Simulation summary

crystal & symmetry & theory & remark & energy of mixing ΔE$_{mix}$ (reference states: Sc$_{3}$InN$_{4}$ and Al$_{3}$InN$_{4}$, both in space group Cmmm) [meV per atom] \\
\hline
ScAl$_{2}$InN$_{4}$ & #65 & optB88-vdW & doubtful: the cell and its end members may not have kept one structure & 106.9 \\